DFT results

HSE06-D3(BJ)//r2SCAN+rVV10 with a ωB97M-V cluster correction run on Si(100)(2×1)-H, one H atop each dimer atom, etch step I(g) → I (on its neighbour Si), with the surface's Si-Si (the named bond) parted, and Si-H formed (the first reaction of I• near the Si-Si dimer bond of (*Si)2(*SiH)SiI), 1.18 nm² cell (remark: not checked against measurements; without the halogen atom's spin-orbit coupling) finished: reaction energy with the separated reactants as the zero of energy = -0.56 eV
rev-vdW-DF2 run on the reaction Ir(CH2CHCHCH2)(Cp)* → Ir(CH2CHCHCH)(Cp)* + H* on Ir(100) (remark: this method puts whole depositions too far uphill) finished: reaction energy with each species adsorbed separately = -3.77 eV
r2SCAN+rVV10//rev-vdW-DF2 run on the reaction Al(dmap)(CH3)2* → Al(CH3)2* + dmap* on Al/Cu-terminated η2-CuAl(001) (axes b < c < a), dmap: 1-dimethylamino-2-propoxide (remark: this method puts whole depositions too far uphill) finished: reaction energy with each species adsorbed separately = 0.51 eV
rev-vdW-DF2 on r2SCAN+rVV10 geometries run on Zr2Al2O7 glass, reaction Zr-O + H2 → Zr-H + H-O of one molecule with one Zr-O bond, at one 2.16 Å bond picked as typical, with the attacked Zr bonded to 6 O, and the leaving O to 1 Al and 2 Zr at angles of 117° and 125° to the bond (remark: the same calculation in r2SCAN+rVV10 missed its lab check on reaction energies; a learned potential made the glass; other bonds change too; the search is unsure in glasses with a metal; the attacked bond doesn't fully break) finished: ΔEr with respect to the isolated gas molecule and the empty glass host (exothermic if < 0) = 1.76 eV